We ran DFT (LDA) on ZrPtNi3Pd (R3m) and found that its volume is 13.1 Å³/atom.
We ran DFT-PBEsol on monoclinic SrRhO$_4$ (#15) (remark: doubtful) and found that its volume is 14.4 Å³/atom.
We ran SevenNet-0 (machine-learned potential) on monoclinic ordered CoPTe$_{0.75}$Se$_{0.25}$ (#7) and found that its volume is 16.2 Å³/atom.
When Ca4Ag2InGa (R-3m) is calculated with PET-MAD-S 1.6 (machine-learned potential), the volume is 25.7 Å³/atom.
When rhombohedral Pt$_2$Au$_3$ (#166) is calculated with DFT-PBEsol, the volume is 16.1 Å³/atom.
When tetragonal Ti$_4$CrWGa$_4$ (#83) is calculated with MACE-MPA-0 (machine-learned potential), the volume is 15.9 Å³/atom.
When monoclinic Ag$_2$Cu$_3$Al (#10) is calculated with MACE-MPA-0 (machine-learned potential), the volume is 14.4 Å³/atom.
We ran DFT-r2SCAN on tetragonal LaRhPdSi$_2$ (#119) and found that its volume is 17.9 Å³/atom.